PBE predicts that chalcopyrite CuAlSe₂ (space group #122) has a compression modulus of 64 GPa. As measured, CuAlSe2 (I-42d) has a bulk modulus of 84 GPa (chalcopyrite).

PBE+D3(BJ) predicts that Ga2TeSe (space group P3m1) has a compression modulus of 29 GPa.